When a (100)-oriented surface of CuIr2O6 (P42/mnm, no. 136) (slab thickness = 8.9 Å) is calculated with DFT-HSE06, the calculated Eg is 0.00 eV. When the (110) surface of Ag2CdSiS2Se2 (Fmm2) (14.1 Å film) is calculated with optPBE-vdW, the calculated Eg is 0.66 eV. We ran vdW-DF-C09 on a slab cut parallel to the (001) plane of GeHfNb2 (~8 Å thick, indexed on the ordered crystal's axes, outermost Nb replaced by Ta) and found that its calculated Eg is 0.00 eV. We ran M06-SX on Nb3Te (Pm-3n, no. 223) and found that its calculated Eg is 0.00 eV. Measurements on it find a band gap of 0 eV (A15, a metal, no gap). We ran WC on Al2SSi (I-42d, no. 122) and found that its calculated Eg is 1.10 eV. When a sheet of Al2Se3 (P3m1) (2 layers) is calculated with HSE06+D3(BJ) (remark: doubtful), the calculated Eg is 0.18 eV. Measurements on bulk Al2Se3 (wurtzite, P63mc) find a band gap of 3.1 eV (298 K). We ran DFT-HSE06 on a freestanding sheet of MoS2Te2W (Pm, no. 6) (3-layer slab) (remark: doubtful) and found that its calculated Eg is 0.37 eV. We ran HISS+SOC on a (100)-oriented surface of AlGa3N6Sc2 (C2/m, no. 12) (slab thickness = 4.5 Å) and found that its calculated Eg is 1.25 eV.